Calculated properties

When Sn₂GaLa₂ [C2/m] is calculated with r²SCAN, the Bader volume averaged over La sites is 25.5 Å^3, the Bader volume averaged over Ga sites is 24.2 Å^3 and the Bader volume averaged over Sn sites is 35.8 Å^3.
When Ti₄PtS₈ [C2/m] is calculated with r²SCAN, the Bader volume averaged over Pt sites is 17.0 Å^3, the Bader volume averaged over Ti sites is 8.9 Å^3 and the Bader volume averaged over S sites is 23.0 Å^3.
We ran r²SCAN on Al₃La₂Ge [R3̄m] and found that its Bader volume averaged over La sites is 23.2 Å^3, its Bader volume averaged over Al sites is 19.8 Å^3 and its Bader volume averaged over Ge sites is 26.9 Å^3.
We ran r2SCAN+rVV10 on Nb₃InTe₃ [P2₁/m] and found that its Bader volume averaged over In sites is 25.2 Å^3, its Bader volume averaged over Nb sites is 16.7 Å^3 and its Bader volume averaged over Te sites is 33.6 Å^3.
When Sn₃MgCu₂S₈ [R3̄m] is calculated with r²SCAN, the Bader volume averaged over Cu sites is 14.6 Å^3, the Bader volume averaged over Mg sites is 5.5 Å^3, the Bader volume averaged over Sn sites is 14.7 Å^3 and the Bader volume averaged over S sites is 25.7 Å^3.
When AlAg₂Ca₆ [Immm] is calculated with r²SCAN, the Bader volume averaged over Ca sites is 19.1 Å^3, the Bader volume averaged over Ag sites is 51.2 Å^3 and the Bader volume averaged over Al sites is 62.5 Å^3.
We ran r2SCAN+rVV10 on Ba₆AsS₄ [Cmcm] and found that its Bader volume averaged over Ba sites is 30.5 Å^3, its Bader volume averaged over As sites is 50.0 Å^3 and its Bader volume averaged over S sites is 37.0 Å^3.
When In₄Pd₁₅Cr [P4/mmm] is calculated with r²SCAN, the Bader volume averaged over Cr sites is 10.8 Å^3, the Bader volume averaged over Pd sites is 16.4 Å^3 and the Bader volume averaged over In sites is 14.6 Å^3.
When C₁₂H₃₂N₂O₂₀P₄Sn₆ [P1̄] is calculated with r2SCAN+rVV10, the Bader volume averaged over N sites is 8.5 Å^3, the Bader volume averaged over H sites is 4.9 Å^3, the Bader volume averaged over Sn sites is 26.0 Å^3, the Bader volume averaged over C sites is 8.0 Å^3, the Bader volume averaged over P sites is 3.1 Å^3 and the Bader volume averaged over O sites is 16.5 Å^3.
When TiMg₁₄Ca [Pm] is calculated with r²SCAN, the Bader volume averaged over Ca sites is 15.6 Å^3, the Bader volume averaged over Mg sites is 22.6 Å^3 and the Bader volume averaged over Ti sites is 41.3 Å^3.
We ran r²SCAN on Mg6PtCu2 [Immm] and found that its Bader volume averaged over Mg sites is 7.5 Å^3, its Bader volume averaged over Pt sites is 48.4 Å^3 and its Bader volume averaged over Cu sites is 33.0 Å^3.
When PbAu₅K₃ [Imma] is calculated with r²SCAN, the Bader volume averaged over K sites is 20.9 Å^3, the Bader volume averaged over Au sites is 28.3 Å^3 and the Bader volume averaged over Pb sites is 34.4 Å^3.
When CaSr₃Sb₂S [Immm] is calculated with r2SCAN+rVV10, the Bader volume averaged over Sr sites is 22.3 Å^3, the Bader volume averaged over Ca sites is 15.0 Å^3, the Bader volume averaged over Sb sites is 65.2 Å^3 and the Bader volume averaged over S sites is 29.4 Å^3.
When ThY₃Rb₃Te₈ [R3̄m] is calculated with r2SCAN+rVV10, the Bader volume averaged over Rb sites is 30.2 Å^3, the Bader volume averaged over Y sites is 16.6 Å^3, the Bader volume averaged over Th sites is 24.0 Å^3 and the Bader volume averaged over Te sites is 51.0 Å^3.
We ran r²SCAN on In₅Cu₂Hf₄ [P2/m] and found that its Bader volume averaged over Hf sites is 16.6 Å^3, its Bader volume averaged over Cu sites is 16.6 Å^3 and its Bader volume averaged over In sites is 24.2 Å^3.
We ran r²SCAN on InCuRh₂ [P4/mmm] and found that its Bader volume averaged over Rh sites is 16.6 Å^3, its Bader volume averaged over Cu sites is 11.0 Å^3 and its Bader volume averaged over In sites is 14.2 Å^3.
We ran r2SCAN+U on K3ZnNi2F9 [P-3m1] and found that its Bader volume averaged over K sites is 17.3 Å^3, its Bader volume averaged over Zn sites is 8.2 Å^3, its Bader volume averaged over Ni sites is 8.5 Å^3 and its Bader volume averaged over F sites is 13.1 Å^3.
We ran r²SCAN on LaNiSn3 [I4mm] and found that its Bader volume averaged over La sites is 24.4 Å^3, its Bader volume averaged over Ni sites is 16.5 Å^3 and its Bader volume averaged over Sn sites is 26.5 Å^3.
We ran r2SCAN+U on Mn₃K₂O₇ [P1̄] and found that its Bader volume averaged over K sites is 19.7 Å^3, its Bader volume averaged over Mn sites is 6.8 Å^3 and its Bader volume averaged over O sites is 13.5 Å^3.
We ran r²SCAN on K2Li2SiO4 [P-1] and found that its Bader volume averaged over K sites is 18.9 Å^3, its Bader volume averaged over Li sites is 2.9 Å^3, its Bader volume averaged over Si sites is 2.9 Å^3 and its Bader volume averaged over O sites is 17.9 Å^3.
When BiAu₂Ca₂ [Cmmm] is calculated with r2SCAN+rVV10, the Bader volume averaged over Ca sites is 14.2 Å^3, the Bader volume averaged over Au sites is 27.5 Å^3 and the Bader volume averaged over Bi sites is 40.7 Å^3.
When YNa₂KBr₆ [R3] is calculated with r2SCAN+rVV10, the Bader volume averaged over K sites is 21.7 Å^3, the Bader volume averaged over Na sites is 9.7 Å^3, the Bader volume averaged over Y sites is 14.9 Å^3 and the Bader volume averaged over Br sites is 43.3 Å^3.
When C₁₁H₁₇FN₈O₃ [P1̄] is calculated with r2SCAN+rVV10, the Bader volume averaged over C sites is 7.1 Å^3, the Bader volume averaged over H sites is 4.5 Å^3, the Bader volume averaged over O sites is 16.8 Å^3, the Bader volume averaged over N sites is 14.7 Å^3 and the Bader volume averaged over F sites is 14.2 Å^3.
When Nb6PtSb [Pm-3] is calculated with r²SCAN, the Bader volume averaged over Nb sites is 16.1 Å^3, the Bader volume averaged over Pt sites is 23.3 Å^3 and the Bader volume averaged over Sb sites is 23.0 Å^3.
When KCr3Te3 [P63/m] is calculated with r²SCAN, the Bader volume averaged over K sites is 22.4 Å^3, the Bader volume averaged over Cr sites is 14.4 Å^3 and the Bader volume averaged over Te sites is 42.2 Å^3.
When C12H12Cl2N2Pt [C2/c] is calculated with r2SCAN+rVV10, the Bader volume averaged over N sites is 11.3 Å^3, the Bader volume averaged over H sites is 6.2 Å^3, the Bader volume averaged over Pt sites is 22.1 Å^3, the Bader volume averaged over C sites is 9.9 Å^3 and the Bader volume averaged over Cl sites is 30.5 Å^3.
We ran r²SCAN on MnCu₃LiSe₄ [P4̄3m] and found that its Bader volume averaged over Li sites is 3.8 Å^3, its Bader volume averaged over Cu sites is 14.8 Å^3, its Bader volume averaged over Mn sites is 11.6 Å^3 and its Bader volume averaged over Se sites is 30.7 Å^3.
When Bi₂VHf₆ [P6̄2m] is calculated with r²SCAN, the Bader volume averaged over Hf sites is 19.1 Å^3, the Bader volume averaged over V sites is 20.1 Å^3 and the Bader volume averaged over Bi sites is 32.0 Å^3.
When Ir₆TaHf [P4/mmm] is calculated with r²SCAN, the Bader volume averaged over Hf sites is 10.8 Å^3, the Bader volume averaged over Ta sites is 11.1 Å^3 and the Bader volume averaged over Ir sites is 16.4 Å^3.
We ran r2SCAN+U on TlCa2PuCl8 [P2/m] and found that its Bader volume averaged over Tl sites is 31.1 Å^3, its Bader volume averaged over Ca sites is 13.9 Å^3, its Bader volume averaged over Pu sites is 20.8 Å^3 and its Bader volume averaged over Cl sites is 35.2 Å^3.
We ran r²SCAN on Zr₂B [C2/m] and found that its Bader volume averaged over Zr sites is 18.4 Å^3 and its Bader volume averaged over B sites is 14.5 Å^3.
When Al₃ZnCa₃Ge₂ [P6̄2m] is calculated with r²SCAN, the Bader volume averaged over Ca sites is 13.8 Å^3, the Bader volume averaged over Zn sites is 24.6 Å^3, the Bader volume averaged over Al sites is 18.0 Å^3 and the Bader volume averaged over Ge sites is 33.6 Å^3.